Simulation summary

r2SCAN meta-GGA gives the (105) surface plane of Ti4Rh3 (I4/mmm) a surface energy σ of 1.98 J m-2.
r2SCAN+D4 gives the (20-1) surface plane of HfTa2Se6 (C2/m) a surface energy σ of 0.14 J m-2.
r2SCAN meta-GGA gives the (310) surface of Cd3TeS2 (Cmc21) a surface energy σ of 0.34 J m-2.
r2SCAN+rVV10 gives the (101) surface of tetragonal WSi2 (I4/mmm) a surface energy σ of 2.57 J m-2.
r2SCAN meta-GGA gives the (20-21) surface of YAg2Zn3 (P6/mmm) a surface energy σ of 1.23 J m-2.
r2SCAN meta-GGA predicts that the (101) surface of CePd2Sn2 (P21/m) has a surface energy σ of 1.10 J m-2.
r2SCAN+U gives the (010) surface plane of monoclinic FeAsO4 a surface energy σ of 0.79 J m-2.
r2SCAN meta-GGA gives the (100) surface of CeNi2As2 (P4/nmm) a surface energy σ of 1.04 J m-2.